With r2SCAN+D4, we obtain for CdI2-type SiS₂ an incompressibility of 45 GPa.